4H-carborundum, aluminum replacing carbon, 4H, C(h) site, charge state +1, 2 unpaired electrons, free-carrier scattering neglected, defect concentration 1×10²⁰ cm⁻³, directionally averaged by r2SCAN + T-matrix and Boltzmann transport (remark: this method missed its lab check on dopants that give free carriers; the defect's scattering is probably a little low; leaves out scattering by the defect's spin or reorientation) -> drop in κ_lat at T = 300 K 63 %, thermal resistivity increment ΔW (300 K) 3.9 m K/kW